## Hf2Ti3Cr2N7 (R3m), C at the N position (site 2 of 7), x_C = 4.76%
DFT-HSE06 results
cell spin magnetic moment: 14.13 μB
largest local magnetic moment (spin contribution): 2.427 μB

## Ag2CaGeS4 (100) surface (I222), film 10.2 angstroms in thickness
DFT-HSE06 results
IP: 6.18 eV

## In5PtBa (P4/mmm), neutral In vacancy (3-fold site), 28 atoms per supercell, pure elements as reference
DFT-r2SCAN results
defect formation enthalpy ΔHf: 0.86 eV

## Co3N (P6322), As substituting for N, 16.7% As
rMS-RPBEl results
DOS near EF (about ±0.4 eV): 0.843 states/eV per atom
electron spin polarization in an energy window around EF: -47.26 %
cell spin magnetic moment: 19.55 μB
largest local magnetic moment (spin contribution): 1.160 μB

## VSe5, free-standing 2D crystal
HISS results
largest local magnetic moment (spin contribution): 1.599 μB

## Pt2RhFe5 (I4/mmm), Ag at the Rh position, substituted fraction x = 1/4
BEEF-vdW results
remark: doubtful: it includes the strain energy of another functional's geometry
ΔE_sub: 0.93 eV

## Co2TiSi, film, in (110) orientation,, ~8 Å thick, outermost Co replaced by Rh
DFT-r2SCAN results
remark: doubtful
DOS near EF (about ±0.2 eV): 0.419 states/eV per atom
largest local magnetic moment (spin contribution): 1.158 μB

## Nb2Co (I4/mcm)
HISS+SOC results
theoretical VBM–CBM gap: 0.00 eV

## SrPtO3 (Cmcm)
DFT-r2SCAN results
cell parameter a: 3.205 Å
lattice constant b: 10.28 Å
lattice parameter c: 7.559 Å
crystal density: 8.818 g/cm3
average distance from each atom to its closest neighbor: 2.124 Å
separation of the closest pair of atoms: 2.032 Å

## WPd3Cu2 (P4/mmm), Ti substituting for W, 1 in 4
DFT-PBEsol results
DOS near EF (about ±0.4 eV): 0.663 states/eV per atom

## MnY6As2 (10-10) surface (P-62m), film 20.2 angstroms in thickness
DFT-r2SCAN results
surface energy γ: 0.85 J/m2

## D019 Ti3In (P63/mmc), Al substituting for In, 1 in 6
DFT-HSE06 results
remark: doubtful: the average over energy may be far from the value at the Fermi level itself, and can even change the other way
DOS near EF (about ±0.4 eV): 0.649 states/eV per atom